Simulation summary

According to derived from HSE06, and from the study of a defect (r2SCAN+rVV10, against HSE06's band edges, with one trapped carrier's self-interaction removed), Li at the Zn position in cadmium zinc oxide CdZn₂O₃ (Cmc2₁) has a ΔE between dopant acceptor level EA and nearest band edge of 0.19 eV.
According to derived from HSE06, and from the study of a defect (r2SCAN+rVV10, against HSE06's band edges), Be on Al's site in AlRhBr2Cl4 (C2/c) has a ΔE between dopant acceptor level EA and nearest band edge of 1.19 eV.
According to derived from HSE06, and from the study of a defect (r2SCAN, against HSE06's band edges), Na at the Mg position in magnesium carbide MgC₂ (P4₂/mnm) has a ΔE between dopant acceptor level EA and nearest band edge of 0.80 eV.
At the derived from HSE06, and from the study of a defect (r2SCAN+rVV10, against HSE06's band edges, with one trapped carrier's self-interaction removed) level, Ca at the Ho position in HoSeCl (Pmmn) (remark: 4f levels left out) shows a ΔE between dopant acceptor level EA and nearest band edge of 0.52 eV.
According to derived from HSE06, and from the study of a defect (r2SCAN, against HSE06's band edges, with one trapped carrier's self-interaction removed), Ge at the As position in KTlAl₂As₄S₁₀ (P1) has a ΔE between dopant acceptor level EA and nearest band edge of 1.27 eV.
At the derived from HSE06, and from the study of a defect (r2SCAN, against HSE06's band edges) level, Zr at the Ta position in tantalum oxide Ta₂O₅ (P4/nmm) shows a ΔE between dopant acceptor level EA and nearest band edge of 1.25 eV.
According to derived from HSE06, and from the study of a defect (r2SCAN, against HSE06's band edges, with one trapped carrier's self-interaction removed), Sb on Te's site in Rb3TlCu2Nb2O2Te6 (P-1) has a ΔE between dopant acceptor level EA and nearest band edge of 0.95 eV.
According to derived from HSE06, and from the study of a defect (r2SCAN, against HSE06's band edges), Ca at the Dy position in Pr₆Dy₉H₄O₁₅F₁₁ (Amm2) (remark: 4f levels left out) has a ΔE between dopant acceptor level EA and nearest band edge of 1.02 eV.